First-principles data

Calculations on a neutral C vacancy in Si2CO6 (space group C2) (36-atom cell) with GGA-PBEsol yield a cell spin magnetic moment of 4 μB and a maximum local spin moment of 0.738 μB. With vdW-DF-cx, we obtain for B20 CoGe a ΔH_f of -0.21 eV per atom. With PBE+D3(BJ), we obtain for ordered In0.5Ga0.5Se0.5Te0.5 (space group R3m, #160) (remark: without LO-TO splitting) a highest phonon wavenumber at q = 0 (without LO–TO splitting) of 246 cm-1. Calculations on a (010)-cut slab of NiSi (around 8 angstroms thick, outermost nickel swapped out for platinum) with GGA-PBEsol yield a computed E_gap of 0.00 eV. With GGA-PBEsol, we obtain for Au4CoCuSn2 (space group I4mm, #107) a V/N of 16.9 Å^3/atom. With GGA-PBEsol, we obtain for a neutral H interstitial (H_i) in ordered Hf0.5Zr0.5O2 (space group Pc, #7) (24-atom host supercell) a maximum change in position of a host atom of 0.255 angstrom. With SevenNet-l3i5 (machine-learned potential), we obtain for a (100)-oriented HfO2 surface (space group P4_2/nmc, #137) (3.5 Å thick layer) a surface energy γ of 0.86 J/m². Calculations on the neutral Mn vacancy (V_Mn) (site 1 of 2) in MgMn3Te4 (space group P-4m2, #115) (32-atom host supercell) with GGA-PBEsol yield a cell spin magnetic moment of 2.998 μB and a maximum local spin moment of 4.065 μB. With GGA-PBEsol, we obtain for ordered SnSe0.5S0.5 (space group P4/mmm, #123) a highest Gamma-point phonon wavenumber of the calculated cell of 104.0 cm-1. With GGA-PBE, we obtain for a 2D sheet of ordered W0.5Mo0.5S1.5Se0.5 (space group Cm, #8) (layer count 2) (remark: doubtful) an electron affinity χ of 4.43 eV. With r2SCAN+D3(BJ), we obtain for a Sb atom occupying a W lattice site (Sb_W) in ordered W0.5Mo0.5Se2 (space group P-6m2, #187) (1 of 4 replaced) an a of 3.392 angstrom, a c lattice constant of 12.86 angstrom, an average nearest-neighbor distance at the 6-coordinate dopant site of 2.671 angstrom and an atomic volume change ΔΩ/Ω_0 of 4.241 %. Calculations on AlBPN (space group P3m1) with GGA-PBE yield a V/N of 11.6 Å^3/atom.